First-principles data

Q: What does r²SCAN+rVV10 give for tetragonal Sr4SbPO in I4mm, tetragonal?
A: The computed least direct gap with spin-orbit coupling is 1.38 eV.

Task: estimate the r²SCAN result for cubic lanthanum platinum oxide La2Pt2O7 in Fd-3m, cubic.
Answer: computed least direct gap with spin-orbit coupling 1.31 eV